Calculated properties

RbAuO in Pnma by r2SCAN+rVV10 => theoretical energy band gap 1.82 eV
Li$_2$LuYO$_4$ in Pmc2$_1$, #26 by HSE06 => volume 12.0 Å3/atom